compound  symmetry  system  method  remark  result
BaY2O4  Fd-3m  neutral Y interstitial, 28-atom cell  DFT (PBEsol)  -  computed gap between filled and empty levels 0.000 eV
Sc5Bi  Cmmm  -  DFT-LDA  doubtful: it includes the strain energy of another functional's geometry  formation energy -0.25 eV/atom
rhombohedral Ga5N4P  R3m, No. 160  neutral Ga_i center, 30-atom cell  DFT-LDA  -  density of states within about 0.4 eV of the Fermi level 0.110 states/eV per atom
orthorhombic W5Mo3  Pmm2, No. 25  neutral W_Mo center (next to 4 Mo and 4 W), 32-atom cell  optB88-vdW  -  density of states within about 0.4 eV of the Fermi level 0.555 states/eV per atom
triclinic KGeTe3  P-1, No. 2  (001) surface, 13.0 Å film  r2SCAN meta-GGA  -  ionization potential 3.87 eV
tetragonal MnAu4Ag  P4/mmm, No. 123  -  WC  not the ground state  magnetic moment 0.71 μB/atom
HoH3O3  P63/m  (0001) surface, 3.5 Å film  mTASK  -  largest spin moment on one atom 3.909 μB
rhombohedral LaPdCuZn  R3m, No. 160  neutral V_Zn center, 32-atom cell  DFT (PBEsol)  -  density of states within about 0.4 eV of the Fermi level 0.572 states/eV per atom